First-principles data

With r²SCAN, we obtain for Ga2O3 in C2/m, #12 (β-Ga2O3 structure, b < c < a, β = 104°, uniaxial tensile stress along [001]) a true tensile stress (at 1% tensile strain) of 2.28 GPa, a true tensile stress (at 2.5% tensile strain) of 5.88 GPa, a true tensile stress (at 5% tensile strain) of 11.0 GPa, a true tensile stress (at 6.2% tensile strain) of 13.2 GPa, a true tensile stress (at 7.5% tensile strain) of 14.9 GPa and a true tensile stress (at 7.8% tensile strain) of 15.0 GPa. With rev-vdW-DF2//r²SCAN+rVV10, we obtain for originally adsorbate-free amorphous Al2O3 following oxygen-to-fluorine exchange (2.7 O removed per nm², 2 F added per O removed) (1.11 nm² surface cell) (remark: a rebuilt layer, which a real surface needn't reach; one patch of a glass that a learned potential made; the slab may be too thin) a shift of the vacuum level from the unmodified surface (against the potential deep in the slab) of 1.21 eV. With LAK on r²SCAN geometries, we obtain for a Zn atom (bonded to 4 O; 3.47 Å from the defect) at an O vacancy holding one H (charge -1; as H on metal; the missing O was bonded to 1 In, 1 Ga and 2 Zn; nearest metals Ga at 2.0 Å, In at 2.1 Å, Zn at 2.3 Å, Zn at 2.4 Å and In at 3.6 Å) in InGaZnO4 (amorphous) (remark: such values missed their lab check; a learned potential made the glass; it may ionize in a larger cell; metals trap two of the electrons, and in HSE06 such forms are almost never as stable as charge +1) a quadrupole coupling C_Q of ⁶⁷Zn of -21.8 MHz. With ωB97M-V//r²SCAN+rVV10, we obtain for AlCl3 on a Si(100)-(2×1) slab whose dimer atoms each carry one F (coverage 0.85 per nm², reacted: split into AlFCl2 (with F from the surface, on F) and Cl (on Si), 1 Al-Cl bond opened) (remark: not checked against measurements; counts from the monomer, though the vapour can be largely dimers; other products may be lower) a reactive adsorption energy from the gas (negative if exothermic) of -1.39 eV. Calculations on a B-for-As substitution in AlAs with r²SCAN yield a distance from the B atom to its nearest neighbour, Al (charge 0) of 2.15 Å, a displacement of the B atom from the lattice site (charge 0) of 0.03 Å, a distance from the B atom to its nearest neighbour, Al (charge -1) of 2.13 Å, a displacement of the B atom from the lattice site (charge -1) of 0.07 Å, a distance from the B atom to its nearest neighbour, Al (charge -2) of 2.08 Å and a displacement of the B atom from the lattice site (charge -2) of 0.02 Å. With harmonic transition-state theory on RPBE//rev-vdW-DF2, we obtain for the surface reaction NH_ads + O_ads → OH_ads + N_ads on Co(0001) a log10 of the forward rate constant in s⁻¹ (200 °C, per site at unit coverages) of -1.1, a log10 of the forward rate constant in s⁻¹ (300 °C, per site at unit coverages) of 1.4, a log10 of the forward rate constant in s⁻¹ (400 °C, per site at unit coverages) of 3.1 and a log10 of the backward rate constant in s⁻¹ (300 °C, per site at unit coverages) of 4.9. With PBE0-D3(BJ)//ωB97X-D3(BJ), we obtain for the gas-phase oxidative addition of N2H4 to Pt(CH3)2 to form Pt(CH3)2(NH2)2 (remark: the same calculation in ωB97M-V missed its lab check on activation energies; spin-contaminated) a transition-state enthalpy at 298 K (relative to the separated reactants, singlet path, step 2 of 2) of 49.6 kJ/mol. Calculations on the I2-type BSF on (0001) in Ti in P63/mmc, #194 (3% tensile strain normal to the plane, including the work done against the constant normal stress) with PBEsol on r²SCAN geometries (remark: not checked against measurements) yield a fault energy of 291 mJ/m². With rev-vdW-DF2 on r²SCAN+rVV10 geometries, we obtain for the reaction Si-O + H2O → Si-OH + H-O of one molecule with one Si-O bond in amorphous Si42C10O64 cell representing H-free SiOC with 9 at.% C (one site selected for a low-lying transition state and product, d(Si–O) = 1.68 Å, ∠Si–O–Si = 125°, attacked Si with 3 O and 1 C neighbors, leaving O with 2 Si) (remark: not checked against measurements; the glass is a bond-switching model) an energy of the molecule beside the bond before it reacts (relative to the free gas and the empty glass) of -0.50 eV. Calculations on Rh(111) with adsorbed N2 and no other surface species or termination layer (molecular adsorption, coverage 1.01 nm⁻²) with r²SCAN+rVV10 yield a shortest bond from adsorbate N to surface Rh of 1.92 Å and a largest change in N-N bond length on adsorption of 0.017 Å. Calculations on a Pt atom (bonded to 9 Pt at 2.66 to 2.87 Å; in the electrode's outer plane) in a stack of monoclinic HfO2(010) between Pt(111) electrodes with r²SCAN (remark: one small model of the interface) yield a Bader charge of Pt (ground state) of -0.06 e. Calculations on a near-interface O vacancy with 2 N substituted for 2 O beside it, for amorphous Al2O3 on amorphous InGa3Zn2O8 (a-Al2O3 side of interface 1, d = 0.7 Å) with r²SCAN (remark: one site in one model; the glass itself may hold the carrier; the same calculation in HSE06 missed its lab check) yield a transition level above valence band of amorphous InGa3Zn2O8 (+3/+2) of 0.81 eV. Calculations on sphalerite-structure Al0.83Sc0.17N:Y (4.17 at.% of cations) (fully relaxed, single Al38Sc8Y2N48 SQS) with GGA-PBEsol (remark: not checked against measurements) yield a lattice constant a of 4.490 Å. Calculations on gaseous SnMe2 (name: dimethyltin) with ωB97X-D3(BJ) yield a Sn-C distance (center to ligand) of 2.178 Å and a C-Sn-C angle of 93 degrees. With ωB97X-D3(BJ), we obtain for gaseous Zn(OH)(iPr-amd) (name: (N,N'-diisopropylacetamidinato)(hydroxo)zinc) a zero-point energy of 7.035 eV. Calculations on V_N near the Si3N4/Si(111) interface (3.6 Å into a-Si3N4 from interface 2, 3 Si neighbors (E_F = E_VBM of Si, μ set by N2 molecules)) with HSE06 (remark: one site in one model; not checked against measurements) yield a formation energy (charge +3) of 1.58 eV.